Computed values

Formula	Space group	Case	Method	Remark	Result
In-Ga-Zn oxide (amorphous, 1:4:1 metal atomic ratio)	-	Ga atom (with a share of the trapped electrons; neighbours O at 1.90, 1.91 and 1.98 Å; nearest metal Ga at 2.67 Å; 1.31 Å from the defect) at an O vacancy (charge 0; the missing O was bonded to 1 In and 2 Ga; nearest metals Ga at 1.3 Å, Ga at 1.7 Å, In at 2.5 Å, Ga at 3.1 Å and Ga at 3.4 Å)	HSE06 ΔSCF on r²SCAN geometries	not checked against measurements; a learned potential made the glass	Ga 2p BE shift vs. mean Ga BE of the defect-free film -0.07 eV
CH₃CH(CH₃)CH₃(ads) → CH₃C(CH₃)CH₃(ads) + H(ads) on HfN(100) with mixed Hf/N termination	-	-	harmonic transition-state theory on r²SCAN+rVV10//rev-vdW-DF2	the same calculation in rev-vdW-DF2 missed its lab check on barriers; the program warned about an electronic state	log10 of the forward rate constant in s⁻¹ at 200 °C -1.7; log10 of the forward rate constant in s⁻¹ at 300 °C 0.7; log10 of the forward rate constant in s⁻¹ at 400 °C 2.4; log10 of the reverse rate coefficient in s⁻¹ per surface site at 300 °C, for unit coverages of the reacting species -4.0; log10 of the reaction probability per incident gas molecule at 300 °C -10.1
pristine (0001) facet of β-phase Si₃N₄	-	surface Si atom (bonded to 3 N, and to O of the adsorbate; 0.2 Å below the adsorbate-free surface's top heavy atom) beside reacted acetic acid (split into C2H3O (on N and Si) and OH (on Si)), 0.67 nm⁻² coverage	PBEsol ΔSCF on r²SCAN+rVV10 geometries	its lab check passed, but had no case like this; the surface is metastable, as it has a lower form; other products may be lower	Si 2p3/2 binding energy (referenced to the vacuum level of the adsorbate-free surface, calibrated to one measured line) 107.74 eV; Si 2p3/2 binding energy shift relative to the substrate peak 1.01 eV
Mo2 N1	I4₁/amd, tetragonal	random distribution of nitrogen vacancies, 6.2 defects per 100 lattice sites, i.e. 19% of the N sublattice	r²SCAN on PBEsol geometries	the perfect host distorts too; even the perfect host changes shape in PBEsol, so it may not keep this structure	N(EF) 0.52 states/(eV atom)
the aqueous cleavage of the Si-O bond of Si(OH)3-OSi(OH)3 (a cluster model of SiO2) by F⁻ with NH4⁺	-	3 further explicit waters, etchant at 1 mol/L, its parts already together, associative path	ωB97M-V/SMD//B3LYP-D4	this method missed its lab check; the change with temperature is unreliable	Gibbs free energy of activation ΔG‡ at 80 °C for the greatest climb from the reactants or any previously reached minimum 58.8 kJ/mol; common logarithm of the transition-state theory (TST) rate per bond per second with 1 molar pre-associated etchant at 80 °C 4.2
encounter complex in the gas-phase protolytic reaction of TiI₄ with CH₃OH yielding Ti(CH₃O)I₃ and HI	-	in the singlet electronic state	r²SCAN-D4//ωB97X-D3(BJ)	not checked against measurements	ΔH(298 K) relative to separated reactants -36.9 kJ/mol
SiO₂(101) (α-cristobalite, 4.9 single silanols/nm²)	-	band of the O-H stretch of hydrogen-bonded OH bonded to Hf and Si (one mode per cell) at the reacting site after the step O-H* + HfBr4 → O-HfBr3* + HBr, 1.6 nm² surface cell	DFT (PBEsol)	not checked against measurements; the product may have lower forms; rough, from few k-points	infrared intensity per cell, sum of the two in-plane polarizations 880 km/mol
amorphous InGaZnO4 of low density (5.24 g/cm³)	-	O atom (bonded to 1 Ga and 3 Zn; 3.09 Å from the defect) at an O vacancy (charge +2; the missing O was bonded to 1 In, 1 Ga and 1 Zn; nearest metals In at 2.2 Å, Zn at 2.7 Å, Ga at 2.8 Å, Zn at 3.0 Å and Zn at 3.2 Å)	LAK on r²SCAN geometries	such values missed their lab check; a learned potential made the glass	C_Q(¹⁷O) 1.82 MHz
electron-impact ion-pair formation from gas-phase WF₃Cl giving WF₂Cl⁺ and F⁻	-	-	B2GP-PLYP-D3(BJ)//ωB97X-D3(BJ)	not checked against measurements; a ground state's spin is unsure	minimum energy thermochemically required for the reaction at 0 K 10.15 eV
Hf1 O4 Zr1	Pc, monoclinic	W atom occupying a Hf lattice site, μ_tot(q = -1) = 3 μB, μ_tot(q = -2) = 2 μB	r2SCAN meta-GGA	one charge is never the lowest (negative U)	mass-weighted atomic displacement between the relaxed -1 and -2 charge states 4.07 amu^½ Å; maximum displacement of any atom between the q = -1 and q = -2 geometries 0.30 angstrom
the gas-phase dissociative ionization e⁻ + FeI(CO)4 → FeI(CO)3 + CO⁺ + 2 e⁻	-	-	ωB97M-V//ωB97X-D3(BJ)	not checked against measurements; a ground state's spin is unsure	minimum energy thermochemically required for the reaction at 0 K 15.16 eV
gaseous TaCl5(CO)⁻	-	doublet, anion of: carbonylpentachlorotantalum	ωB97X-D3(BJ)	-	net Hirshfeld charge on the Ta atom 0.38 e; lowest Cl Hirshfeld atomic charge -0.32 e; highest Hirshfeld charge on any Cl atom -0.23 e; Hirshfeld charge of the carbonyl ligand -0.01 e; Hirshfeld ρs(Ta) 0.61; minimum stockholder (Hirshfeld) spin population at an individual Cl atom 0.01